Simulation summary

Within PBE+D3(BJ), orthorhombic CdMgBr2I2 (space group Pmm2) is found to have a longest Cd–X distance (X = first-shell neighbor) of 2.790 Å.

Within DFT-PBE, orthorhombic Mg2Cd2S3Se (space group Cmmm) (+2% (010) biaxial strain) is found to have a longest Cd–X distance (X = first-shell neighbor) of 2.776 Å and a strain perpendicular to the (010) plane of -1.395 %.